orthorhombic barium orthothiosilicate (Ba2SiS4) (space group Ama2), in the Sr2SiS4 lattice
functional: HSE06
remark: without LO-TO splitting
ω_max(Γ): 552 cm-1